compound & case & method & remark & result \\
\hline
adsorbate-free AlN(11$\bar{2}$0) & neutral B atom on Al's site, 1.07 nm² slab cell & ωB97M-V//r2SCAN+rVV10 & r2SCAN+rVV10 missed its lab check & surface segregation energy from the fifth atomic layer (negative if favorable) -2.37 eV; second-layer segregation energy relative to the fifth atomic layer (negative if favorable) -0.29 eV; third-atomic-layer segregation energy referenced to the fifth atomic layer (negative if exothermic) -0.01 eV; energy of segregation from the 5th to the 4th atomic layer (negative when favoured) -0.08 eV \\
clean GaAs(111)A-(2×2) surface & neutral Mg atom on Ga's site, 1.66 nm² slab cell & rev-vdW-DF2//r2SCAN+rVV10 & r2SCAN+rVV10 missed its lab check; a carrier lies partly on the slab's underside & surface segregation energy from the fifth atomic layer (negative if favorable) -0.17 eV; third-atomic-layer segregation energy referenced to the fifth atomic layer (negative if exothermic) -0.15 eV \\
clean AlN(11-20) & neutral Sc atom on Al's site, 1.07 nm² cell & r2SCAN+rVV10 & this method missed its lab check & segregation energy from the fifth atomic layer to the surface layer, negative if favorable -1.23 eV; segregation energy from the fifth atomic layer to the second atomic layer (negative if favourable) -0.14 eV; energy change on moving the atom from the fifth to the third atomic layer, negative if favourable -0.09 eV; segregation energy from the fifth atomic layer to the fourth atomic layer (negative if favourable) 0.03 eV \\